Task: estimate the r²SCAN result for H substituting for N (site 1 of 3) in HfNb2N3 (P-6m2) (1 in 24).
Answer: DOS within ~0.4 eV of EF 0.294 states/eV per atom

Task: estimate the SOGGA result for strontium substituting for barium in Ba-Mg-In compound Ba2Mg6In (C2/m) (1 of 8 replaced) (remark: doubtful: it includes the strain energy of another functional's geometry).
Answer: substitution energy 0.02 eV

Task: estimate the GGA-PBEsol result for Co2Zn2Ga (P4/mbm).
Answer: atomic volume 12.8 Å³/atom

Q: What does MS-PBEl give for the (11-20) surface of La-Ni-In compound LaNi2In (R-3m) (slab thickness = 8.8 Å)?
A: The electron work function is 3.53 eV.

Q: What does optB86b-vdW give for the (101) surface of tantalum nickel phosphide (Ta4NiP) (P4/mcc) (slab thickness = 7.6 Å)?
A: The electron work function is 4.41 eV.

Q: What does GGA-PBEsol give for a slab cut parallel to the (001) plane of radium gold oxide (Ra2AuO3) (~13 Å thick, indexed on the ordered crystal's axes, outermost Ra replaced by Sr)?
A: The average distance from each atom to its closest neighbor is 2.255 Å, the distance between the outermost atomic planes is 10.71 Å and the substituent–host nearest-neighbor distance in the film is 2.520 Å.

Task: estimate the TM result for zinc substituting for manganese in Hf-Mn-Al compound HfMn4Al (F-43m) (1 of 16 replaced).
Answer: DOS within ~0.4 eV of EF 1.286 states/eV per atom, spin polarization P close to the Fermi level -6.24 %, cell spin magnetic moment 29.94 μ_B and max. atomic spin moment ms 2.620 μ_B

Task: estimate the HSE result for Ta2MnFe7Cd2 (Pm) (remark: doubtful: it includes the strain energy of another functional's geometry).
Answer: heat of formation 0.31 eV/atom